[DD-PBE0 on HSE06 geometries] wurtzite ZnO in P63mc, Pt on Zn's site, charge +1, spin 1/2, about Cs symmetry, nucleus: Zn with 4 O at 1.95 to 2.03 Å, 3.07 Å from the atom with the most spin (remark: rough, as it's sensitive to the k-mesh; the isotropic part lacks core polarization): isotropic ⁶⁷Zn hyperfine coupling a = -5.09 MHz, axial ⁶⁷Zn hyperfine coupling b (A∥ = a + 2b) = 0.17 MHz